{"compound": "Ba3Ge2Zn4", "space_group": "C2/m, No. 12", "method": "PBEsol", "remark": "without LO-TO splitting", "ω_max(Γ) [1/cm]": 200}
{"compound": "As2BaCrCu", "space_group": "I-4m2, No. 119", "method": "PET-OMat-S (machine-learned potential)", "remark": "without LO-TO splitting", "ω_max(Γ) [1/cm]": 239}
{"compound": "Al5FeMn4", "space_group": "P4/mmm, No. 123", "method": "MACE-MPA-0 (machine-learned potential)", "remark": "without LO-TO splitting", "ω_max(Γ) [1/cm]": 329}
{"compound": "BaPd2SbSn", "space_group": "P21/m, No. 11", "method": "PET-OMat-S (machine-learned potential)", "remark": "without LO-TO splitting", "ω_max(Γ) [1/cm]": 157}
{"compound": "Al3Co2", "space_group": "I4/mmm, No. 139", "method": "PBEsol", "remark": "without LO-TO splitting", "ω_max(Γ) [1/cm]": 418}
{"compound": "AsBa2GaP", "space_group": "Pmmn, No. 59", "method": "PBEsol", "remark": "without LO-TO splitting", "ω_max(Γ) [1/cm]": 262}
{"compound": "AlCoHfIr", "space_group": "F-43m, No. 216", "method": "PBEsol", "remark": "without LO-TO splitting", "ω_max(Γ) [1/cm]": 283}
{"compound": "Ag2CdP2S6", "space_group": "C2/c, No. 15", "method": "MACE-MPA-0+D3(BJ) (machine-learned potential)", "remark": "without LO-TO splitting", "ω_max(Γ) [1/cm]": 524}
{"compound": "LiScAuAl", "space_group": "F-43m", "method": "PBEsol", "remark": "without LO-TO splitting", "ω_max(Γ) [1/cm]": 380}
{"compound": "Cu2NiRh", "space_group": "R-3m, No. 166", "method": "PBEsol", "remark": "without LO-TO splitting", "ω_max(Γ) [1/cm]": 289}
{"compound": "AuIn8Pd6", "space_group": "R-3, No. 148", "method": "PBEsol", "remark": "without LO-TO splitting", "ω_max(Γ) [1/cm]": 194}
{"compound": "Fe2NiPt", "space_group": "I-4m2, No. 119", "method": "PBEsol", "remark": "without LO-TO splitting", "ω_max(Γ) [1/cm]": 245}
{"compound": "CuNiPtTa", "space_group": "I-4m2, No. 119", "method": "SevenNet-0 (machine-learned potential)", "remark": "without LO-TO splitting", "ω_max(Γ) [1/cm]": 204}
{"compound": "Al4NiRh2", "space_group": "R-3m, No. 166", "method": "SevenNet-l3i5 (machine-learned potential)", "remark": "without LO-TO splitting", "ω_max(Γ) [1/cm]": 321}
{"compound": "Ga6SSe5", "space_group": "Cm, No. 8", "method": "SevenNet-l3i5+D3(BJ) (machine-learned potential)", "remark": "without LO-TO splitting", "ω_max(Γ) [1/cm]": 296}
{"compound": "NbCrGaC", "space_group": "P63mc", "method": "r2SCAN", "remark": "without LO-TO splitting", "ω_max(Γ) [1/cm]": 644}
{"compound": "CSi2Sn", "space_group": "Fmm2, No. 42", "method": "PET-OMat-S (machine-learned potential)", "remark": "without LO-TO splitting", "ω_max(Γ) [1/cm]": 679}
{"compound": "BeTe2Zn", "space_group": "Pmc21, No. 26", "method": "PET-MAD-S 1.6 (machine-learned potential)", "remark": "without LO-TO splitting", "ω_max(Γ) [1/cm]": 453}
{"compound": "Fe2Sn13", "space_group": "P-1, No. 2", "method": "PBEsol", "remark": "without LO-TO splitting", "ω_max(Γ) [1/cm]": 287}
{"compound": "PtV4", "space_group": "R-3m, No. 166", "method": "MEAM (force field)", "remark": "without LO-TO splitting", "ω_max(Γ) [1/cm]": 266}
{"compound": "HfAu5", "space_group": "Cmmm", "method": "PBEsol", "remark": "without LO-TO splitting", "ω_max(Γ) [1/cm]": 141}
{"compound": "Co3Cu3Ni", "space_group": "Imm2, No. 44", "method": "PBEsol", "remark": "without LO-TO splitting", "ω_max(Γ) [1/cm]": 275}
{"compound": "C5Mo2Si3", "space_group": "Imm2, No. 44", "method": "PET-MAD-S 1.6 (machine-learned potential)", "remark": "without LO-TO splitting", "ω_max(Γ) [1/cm]": 771}
{"compound": "C4Hf2SiZr", "space_group": "P3m1, No. 156", "method": "PET-OMat-S (machine-learned potential)", "remark": "without LO-TO splitting", "ω_max(Γ) [1/cm]": 781}
{"compound": "CaF6Mn", "space_group": "Fm-3m, No. 225", "method": "PBEsol", "remark": "without LO-TO splitting", "ω_max(Γ) [1/cm]": 643}
{"compound": "Ag2CdGeSe2Te2", "space_group": "Fmm2, No. 42", "method": "MACE-MPA-0+D3(BJ) (machine-learned potential)", "remark": "without LO-TO splitting", "ω_max(Γ) [1/cm]": 222}
{"compound": "Cu2InMg", "space_group": "P63/mmc, No. 194", "method": "PBEsol", "remark": "without LO-TO splitting", "ω_max(Γ) [1/cm]": 273}
{"compound": "PtTa2", "space_group": "I4/mcm, No. 140", "method": "EAM (force field)", "remark": "without LO-TO splitting", "ω_max(Γ) [1/cm]": 189}
{"compound": "Ge2O6V", "space_group": "C2/c, No. 15", "method": "CHGNet 0.3.0 (machine-learned potential)", "remark": "without LO-TO splitting", "ω_max(Γ) [1/cm]": 816}
{"compound": "Rb2SnZn2Te4", "space_group": "C2/m", "method": "PBEsol", "remark": "without LO-TO splitting", "ω_max(Γ) [1/cm]": 193}
{"compound": "TiTaAl", "space_group": "P63/mmc", "method": "PBEsol", "remark": "without LO-TO splitting", "ω_max(Γ) [1/cm]": 357}
{"compound": "Bi2Hf2PdRu", "space_group": "I-42d, No. 122", "method": "PBEsol", "remark": "without LO-TO splitting", "ω_max(Γ) [1/cm]": 203}